sapphire (Al₂O₃), Cu_{Al}, charge 0, spin 1, about C3 symmetry, nucleus: Cu with 6 O at 1.93 to 2.00 Å, part of the defect and with the most spin / r2SCAN on HSE06 geometries (remark: transition-metal guests' couplings missed their lab check; the orbital term is left out, and may be large) / dipolar ⁶³Cu hyperfine coupling A_dip (A∥ = A_iso + 2A_dip) -3.95 MHz
α-quartz SiO₂ (P3₂21), (B_{Si}–Cuᵢ) defect complex, charge +1, spin 1/2, about C1 symmetry, nucleus: Cu with 3 O at 1.84 to 2.00 Å and 1 B at 2.53 Å, part of the defect and with the most spin / HSE06 (remark: transition-metal guests' couplings missed their lab check; the orbital term is left out, and may be large) / dipolar ⁶³Cu hyperfine coupling A_dip (A∥ = A_iso + 2A_dip) -265 MHz
cubic diamond (C), Cu_{C}, charge -2, spin 1/2, about Cs symmetry, nucleus: Cu with 6 C at 1.78 to 2.49 Å, part of the defect and with the most spin / r2SCAN on HSE06 geometries (remark: transition-metal guests' couplings missed their lab check; the orbital term is left out, and may be large) / dipolar ⁶³Cu hyperfine coupling A_dip (A∥ = A_iso + 2A_dip) 185 MHz
Si, Cu_{Si}, charge -2, spin 1/2, about Cs symmetry, nucleus: Cu with 4 Si at 2.27 to 2.31 Å, part of the defect, 2.31 Å from the atom with the most spin / r2SCAN on HSE06 geometries (remark: transition-metal guests' couplings missed their lab check; the orbital term is left out, and may be large) / dipolar ⁶³Cu hyperfine coupling A_dip (A∥ = A_iso + 2A_dip) 61.4 MHz
ZnO, (Cu_{Zn}–V_{Zn}) defect complex, charge -1, spin 1, about Cs symmetry, nucleus: Cu with 4 O at 1.82 to 1.93 Å, part of the defect and with the most spin / HSE06 (remark: transition-metal guests' couplings missed their lab check; the orbital term is left out, and may be large) / dipolar ⁶³Cu hyperfine coupling A_dip (A∥ = A_iso + 2A_dip) -34.7 MHz
4H-SiC (P63mc), Cu on Si's site, 4H polytype, charge +1, spin 1, on the hexagonal site of Si, about C1 symmetry, nucleus: Cu with 4 C at 2.00 to 2.02 Å, part of the defect, 2.01 Å from the atom with the most spin / r2SCAN on HSE06 geometries (remark: transition-metal guests' couplings missed their lab check; the orbital term is left out, and may be large) / dipolar ⁶³Cu hyperfine coupling A_dip (A∥ = A_iso + 2A_dip) -39.1 MHz
ZrHfO₄ (Pc), Cu_{Hf}, polar orthorhombic phase, Hf and Zr in alternate (001) planes, charge +1, spin 2, about C1 symmetry, nucleus: Cu with 6 O at 1.94 to 2.22 Å, part of the defect and with the most spin / r2SCAN on HSE06 geometries (remark: transition-metal guests' couplings missed their lab check; this charge is never the stable one; a lower, rearranged state exists; the orbital term is left out, and may be large) / dipolar ⁶³Cu hyperfine coupling A_dip (A∥ = A_iso + 2A_dip) 8.19 MHz